DFT results

Q: What does HSE06 on r2SCAN geometries give for an In atom (bonded to 5 O; 3.42 Å from the defect) at an O vacancy with one H 2.2 Å away (charge -1; as H on metal; the missing O was bonded to 1 Ga and 2 Zn; the metals nearest to the vacant site are Zn at 1.6 Å, Ga at 1.7 Å, Zn at 1.7 Å, Zn at 2.7 Å and Zn at 3.3 Å) in InGaZnO4 in the amorphous state (remark: such values missed their lab check, which had only other elements; a learned potential made the glass; it may ionize in a larger cell; metals trap two of the electrons, and in HSE06 such forms are almost never as stable as charge +1)?
A: The quadrupole coupling C_Q of ¹¹⁵In is -164 MHz.

Q: What does HSE give for a Cu(Ge) center in rutile GeO2 (P42/mnm, no. 136) (charge +1, spin 2, about C2v symmetry, nucleus: O with 2 Ge at 1.83 to 1.87 Å and 1 Cu at 1.90 Å, 1.9 Å from the atom with the most spin, mean of 2 alike)?
A: The isotropic ¹⁷O hyperfine coupling a is -16.7 MHz, the axial ¹⁷O hyperfine coupling b (A∥ = a + 2b) is -7.39 MHz, the quadrupole coupling eQVzz/h of ¹⁷O is 8.78 MHz, the field-gradient asymmetry η is 0.11, the net spin on the atom (in its Voronoi cell) is 0.167 electrons and the net s spin on the atom (in its PAW sphere) is 0.009 electrons.